{"formula": "C₁₆H₁₁CdIN₂O", "sg": "P-1", "xc": "HSE", "calculated lowest direct bandgap [eV]": 2.43, "calculated SOC-corrected band gap [eV]": 2.40, "calculated lowest direct bandgap including spin-orbit interaction [eV]": 2.42}
{"formula": "Cs1 Fe1 O6 Os1", "sg": "P312", "xc": "r2SCAN+U shifted to the HSE06 gap", "calculated excess of the optical onset over the energy gap [eV]": 0.06, "direct-transition absorption onset at α = 10 × 10⁴ cm⁻¹ [eV]": 2.12, "direct optical absorption coefficient α at λ = 589 nm [per μm]": 8.8, "η_max of an ideal 0.5 μm thick solar cell (direct transitions only) [%]": 26.6}
{"formula": "Ba1 Nb3 Te3", "sg": "P2₁/m", "xc": "r2SCAN+rVV10", "occupation n_5p per Ba atom": 6.0, "occupied Ba 5p band centre relative to EF [eV]": -14.15, "occupation n_4d per Nb atom": 4.3, "occupied Nb 4d band centre relative to EF [eV]": -1.99, "occupation n_5s per Te atom": 1.7, "occupied Te 5s band centre relative to EF [eV]": -11.66}
{"formula": "Ca2AuAl", "sg": "P21/m", "xc": "r²SCAN", "bare Drude plasma energy [eV]": 3.92, "smallest principal Drude plasma energy ħω_p [eV]": 2.30, "lowest bulk plasmon energy [eV]": 10.03, "plasmonic figure of merit −ε′/ε″ at 633 nm": 1.0, "solar absorptance of an opaque sample [%]": 31, "visible light transmission (VLT) through a 10 nm film [%]": 48}
{"formula": "Cr1 S8 Ta4", "sg": "P6₃/mmc", "xc": "r²SCAN", "shear modulus [GPa]": 69.2, "modulus of elasticity [GPa]": 164, "Poisson ratio": 0.18, "density ρ [g/cm3]": 7.37, "bulk modulus [GPa]": 81.3, "universal anisotropic index": 0.39}
{"formula": "Al1 Ga1 Mg1 Se4", "sg": "I-4", "xc": "r2SCAN+rVV10", "ratio of bulk to shear moduli (K/G)": 1.88, "longitudinal sound velocity vL [km s⁻¹]": 4.10, "shear-wave speed cs [km s⁻¹]": 2.29, "mean sound speed [km s⁻¹]": 2.55, "Debye temperature θD [K]": 259, "minimum lattice thermal conductivity [W/m·K]": 0.56}
{"formula": "Mg1 O6 Os1 Sr1", "sg": "P312", "xc": "r2SCAN shifted to the HSE06 gap", "n⊥c (λ = 589 nm)": 2.62, "refractive index for 589 nm light polarised parallel to the c-axis": 2.61}
{"formula": "Ca1 Nb1 O6 Ta1", "sg": "P-31c", "xc": "r2SCAN shifted to the HSE06 gap", "n⊥c (λ = 589 nm)": 2.13, "refractive index for 589 nm light polarised parallel to the c-axis": 1.96}
{"formula": "Ba4AgCuO6", "sg": "Cmcm", "xc": "r²SCAN", "a-axis electron effective mass [m0]": 2.5, "electron mass parallel to the b-axis [m0]": 7.3, "electron effective mass me* along the c direction [m0]": 7.4}
{"formula": "Bi1 Ge1 La4 N1", "sg": "Cmcm", "xc": "r2SCAN+rVV10", "plasma energy ħω_p [eV]": 2.16, "rms band velocity at the Fermi level [×10⁵ m/s]": 3.26, "product of electrical resistivity ρ and carrier mean free path λ [×10⁻¹⁶ Ω m²]": 36.6, "minimum plasma energy ħω_p [eV]": 1.55, "max. plasma freq. [eV]": 2.47, "ρλ product along the best axis [×10⁻¹⁶ Ω m²]": 29.8}
{"formula": "Al4 Fe3 Mn1", "sg": "P4/mmm", "xc": "r²SCAN", "plasma energy ħω_p [eV]": 2.97, "rms band velocity at the Fermi level [×10⁵ m/s]": 3.34, "product of electrical resistivity ρ and carrier mean free path λ [×10⁻¹⁶ Ω m²]": 19.7, "minimum plasma energy ħω_p [eV]": 2.73, "max. plasma freq. [eV]": 3.08, "ρλ product along the best axis [×10⁻¹⁶ Ω m²]": 17.7}
{"formula": "Fe1 Ga2 Mg1 Ru4", "sg": "P4/mmm", "xc": "r²SCAN", "remark": "metallic, and in good metals electrons carry most of the heat", "ratio of bulk to shear moduli (K/G)": 1.98, "longitudinal sound velocity vL [km s⁻¹]": 5.96, "shear-wave speed cs [km s⁻¹]": 3.27, "mean sound speed [km s⁻¹]": 3.65, "Debye temperature θD [K]": 455, "minimum lattice thermal conductivity [W/m·K]": 1.2}